DFT results

Q: What does LDA (VWN) give for orthorhombic PtCo₂Fe (Pmm2) (+2.4% uniaxial strain along [010], other dimensions held)?
A: The density of electronic states g(E) within roughly 0.2 eV on either side of the Fermi level is 0.985 states/eV per atom, the spin polarization near the Fermi level is -53.64 % and the maximum atom-resolved spin moment is 2.708 Bohr magnetons.

Task: estimate the DFT-LDA result for MgSnSe2 (P4mm).
Answer: volume per atom 25.3 Å³/atom

Task: estimate the DFT-LDA result for a nanosheet of niobium disulfide (NbS₂).
Answer: density of electronic states g(E) within roughly 0.2 eV on either side of the Fermi level 0.831 states/eV per atom and average in-plane Young's modulus of the sheet 95.18 N/m

Q: What does DFT (PBEsol) give for Sc3InN4 (I4/mmm) (-1% biaxial strain in the (001) plane)?
A: The volume per atom is 11.4 Å³/atom.

Q: What does DFT (PBEsol) give for KAg2PS4 (I-42m) (+1% biaxial strain in the (100) plane)?
A: The lowest zone-centre optic mode frequency (negative when imaginary) is 23.12 cm-1, the orientationally averaged electronic relative permittivity εr,∞ is 6.236 and the isotropically averaged refractive index n(λ → ∞) is 2.497.

Q: What does DFT (PBE) give for orthorhombic NbCu₂KSe₄ (Ama2) (-1.6% biaxial strain in the (001) plane) (remark: doubtful)?
A: The electron band mass is 1.47 mₑ.

Q: What does DFT (PBE) give for orthorhombic indium tantalate (InTaO₄) (Cmmm) (-1% biaxial strain in the (100) plane)?
A: The unit-cell edge length a is 6.859 angstrom, the length of lattice vector b is 7.026 angstrom, the lattice constant c is 3.134 angstrom, the D_calc is 7.910 g/cm³, the mean distance to the closest neighbouring atom is 2.018 angstrom and the minimum distance from In to its nearest neighbors is 2.138 angstrom.

Task: estimate the DFT (PBEsol) result for Al3AsSb2 (I-4m2) (remark: without LO-TO splitting).
Answer: maximum zone-center phonon frequency (no LO-TO splitting) 349 cm-1

Q: What does DFT-LDA give for a nanosheet of BiPSeTe₂ (remark: doubtful)?
A: The electron affinity χ is 4.63 eV.

Q: What does PET-MAD-S 1.6 (machine-learned potential) give for orthorhombic dimolybdenum carbide (-3% uniaxial strain along [100])?
A: The E_strained − E_unstrained is 7.353 meV/atom and the uniaxial stress (+ tensile, − compressive) is -6.710 GPa.

Q: What does r2SCAN meta-GGA give for cubic InRbCs₂F₆ (Fm3̄m) (-4.5% uniaxial strain along [111], other dimensions held)?
A: The calculated electronic band gap is 6.49 eV.

Task: estimate the DFT (PBE) result for Zn6S3Se2Te (P3m1) (remark: doubtful: the gap is so narrow that the bands may be inverted).
Answer: hole effective mass mh* harmonically averaged over directions 0.267 mₑ

Q: What does HSE06 hybrid DFT give for tetragonal lead titanate (+1.5% uniaxial strain along [100])?
A: The calculated Eg (direct) is 3.897 eV.

Q: What does PBE+D3(BJ) give for CdI2-type titanium ditelluride (remark: doubtful)?
A: The intraband plasma energy for polarisation parallel to the c axis is 2.280 eV.

Q: What does DFT (PBE) give for AlB2-type tantalum diboride (+1.12% shear strain between [11-20] and [1-100]) (remark: without LO-TO splitting)?
A: The maximum zone-center phonon frequency (no LO-TO splitting) is 813 cm-1.

Task: estimate the PET-MAD-S 1.6 (machine-learned potential) result for orthorhombic Co₂Mo₂TiSi₃ (Cmcm) (at 4 GPa).
Answer: volume per atom 12.8 Å³/atom

Q: What does DFT (PBEsol) give for rhombohedral zinc silicon nitride (ZnSiN₂) (R3m)?
A: The hole effective mass mh* harmonically averaged over directions is 0.564 mₑ.

Q: What does PBE+D3(BJ) give for AlPSe4 (I222)?
A: The electron band mass is 0.62 mₑ.

Q: What does HSE06@PBE give for a nanosheet of GeBiInSe₄?
A: The calculated Eg (direct) is 1.288 eV.

Q: What does Tersoff (force field) give for rhombohedral carbon (C) (R3̄) (remark: doubtful)?
A: The bulk modulus B is 385 GPa.
In experiments on C (cubic, Fd-3m), the bulk modulus is 442 GPa (298 K).

Q: What does DFT (PBE) give for orthorhombic NbTi₂N₃ (Immm) (-1% biaxial strain in the (100) plane)?
A: The density of electronic states g(E) within roughly 0.2 eV on either side of the Fermi level is 0.420 states/eV per atom, the E_strained − E_unstrained is 3.809 meV/atom and the mean biaxial stress (tension positive) is -5.845 GPa.

Task: estimate the PBE+U result for monoclinic potassium pentafluoromanganate(III) (K₂MnF₅) (C2/m).
Answer: magnetic moment 0.50 μB/atom

Task: estimate the PET-OMat-S (machine-learned potential) result for rhombohedral W₂CuTi (R3m).
Answer: formation energy 0.32 eV per atom

Task: estimate the DFT (PBE) result for orthorhombic Bi₃VZrSb (Pnnm).
Answer: maximum atom-resolved spin moment 1.340 Bohr magnetons